DFT results

## LaHf4Zn8 (P6/mmm)
r2SCAN results
ρ_calc: 9.80 g/cc
atomisation energy per atom: 3.44 eV atom⁻¹
DOS at the Fermi level: 0.70 per eV per atom

## Na2GeRuO6 (C2/c)
r2SCAN results
net spin moment: 0.00 μB/atom

## Bi2MgHfO6 (R3)
HSE06 results
calculated minimum direct band gap: 4.31 eV

## ThPd2In (P63/mmc)
r2SCAN results
net spin moment: 0.00 μB/atom

## K2CoI2Br2 (P-4), transition: Curie
r2SCAN linear response, mean field results
mean-field Curie temperature from linear-response theory: 2.0 K

## Rb2TlVO4 (Imm2)
r2SCAN results
ρ_calc: 5.01 g/cc
decomposition energy ΔE_d (compound minus competing phases): -20 meV atom⁻¹
atomisation energy per atom: 4.59 eV atom⁻¹

## LiLuMgAg (F-43m)
r2SCAN results
decomposition energy ΔE_d (compound minus competing phases): 41 meV atom⁻¹

## Co3VSe4 (P-43m)
r2SCAN results
E_form: -0.39 eV atom⁻¹

## La2CuAu2 (P4/mbm)
PBE results
average volume per atom: 25.7 A^3/atom

## La2Ni3Th2O10 (I4/mmm)
r2SCAN results
average volume per atom: 12.0 A^3/atom

## CaCu2 (P6/mmm)
PBE results
ρ_calc: 4.67 g/cc
decomposition energy ΔE_d (compound minus competing phases): 30 meV atom⁻¹
atomisation energy per atom: 3.10 eV atom⁻¹
DOS at the Fermi level: 0.40 per eV per atom

## KAgO2 (C2/m)
r2SCAN results
shear modulus of elasticity: 18 GPa
modulus of elasticity: 48 GPa

## Na3AsS3 (P213)
r2SCAN results
E_form: -1.02 eV atom⁻¹

## KLaSiS4 (P21)
r2SCAN+rVV10 results
calculated E_gap: 3.04 eV

## LaPdSi (P63/mmc)
PBE results
net spin moment: 0.00 μB/atom

## Sr2SiO4 (Pnma)
r2SCAN results
average volume per atom: 16.0 A^3/atom